First-principles data

β-Si3N4(0001) with 6.0 Cl and 6.0 NH per nm², surface N atom (bonded to H and 2 Si; 1.9 Å below the surface's top heavy atom; one of 9 alike); r2SCAN ΔSCF on r2SCAN+rVV10 geometries (remark: its lab check passed, but had no case like this); N 1s XPS binding energy on the vacuum scale with single-line experimental calibration: 403.12 eV; E$_{B}$(N 1s) − E$_{B}$(substrate N 1s): 0.46 eV; initial-state term of ΔE$_{B}$(N 1s) relative to the substrate line: -0.02 eV; N 1s core-level shift from the substrate line (final-state part only): 0.48 eV
α-quartz SiO$_{2}$(0001) surface at a geminal hydroxyl coverage of 9.7 nm⁻², N atom (in C12H33N4Zr; bonded to 2 C and Zr; one of 3 alike) of reacted Zr(NEtMe)4 (turned into C12H33N4Zr (with H from the slab, on O)), adsorbed at an areal density of 0.70/nm²; HSE06 ΔSCF on r2SCAN+rVV10 geometries (remark: its lab check passed, but had no case like this; other products may be lower); E$_{B}$(N 1s) (adsorbate-free surface E$_{vac}$ = 0, calibrated to one experimental line): 402.67 eV